Computed values

* La6CoNiIn2 (space group P-1): r2SCAN meta-GGA net magnetic moment μ 0.00 μB per atom
* Cu(BF4)F (space group P4/n): r2SCAN+U net magnetic moment μ 0.00 μB per atom
* FeAs2O7 (space group C2): r2SCAN+U net magnetic moment μ 0.40 μB per atom
* Hf3Fe4P4 (space group Immm): r2SCAN meta-GGA net magnetic moment μ 0.72 μB per atom
* Ni5Te (space group C2/m): r2SCAN meta-GGA net magnetic moment μ 0.00 μB per atom
* Cs2CeNp3O12 (space group R-3m): r2SCAN+U net magnetic moment μ 0.06 μB per atom
* Fe4TeSe3 (space group Amm2): r2SCAN+rVV10 net magnetic moment μ 0.00 μB per atom
* FeCuZn4 (space group Cmmm): r2SCAN meta-GGA net magnetic moment μ 0.40 μB per atom
* K5PuO6 (space group C2/m): r2SCAN+U net magnetic moment μ 0.08 μB per atom
* K2WBr4F2 (space group C2/m): r2SCAN+U+rVV10 net magnetic moment μ 0.00 μB per atom
* RbFeS2 (space group Immm): r2SCAN+rVV10 net magnetic moment μ 0.00 μB per atom
* Ba2PdScO6 (space group Fm-3m): r2SCAN meta-GGA net magnetic moment μ 0.10 μB per atom
* Li4PaSe4 (space group C2/m): r2SCAN meta-GGA net magnetic moment μ 0.00 μB per atom
* Ba3LuPd2O9 (space group P6_3/mmc): r2SCAN meta-GGA net magnetic moment μ 0.07 μB per atom
* La6Mg3N (space group R-3m): r2SCAN meta-GGA net magnetic moment μ 0.23 μB per atom
* CuMg14NiO16 (space group P4/mmm): r2SCAN+U net magnetic moment μ 0.00 μB per atom